DFT results

compound, method, remark, "formation energy when neutral (W-rich, with Nb from bcc Nb) [eV]", "formation energy when neutral (Se-rich, with Nb from bcc Nb) [eV]"
substitutional Nb at the W site in a freestanding 2H-WSe2 monolayer under a compressive biaxial strain of 2%, r2SCAN+rVV10, "depends on the cell's size; a carrier spreads over the cell; a lower bound, as the guest's own compounds aren't counted; not checked against measurements", -0.82, -2.40